At the hybrid DFT (HSE06) level, O on N's site in a stack of monoclinic HfO2(010) between TiN(001) electrodes with 7.5 more O per nm² (electrode site coordinated to 6 Ti, 4.4 Å in from interface 1, density per area 9.4×10¹³ cm⁻²) (remark: one site in one model; only its sign was checked against measurements) shows a shift of the electron barrier (positive if the effective work function rises) of -0.04 eV.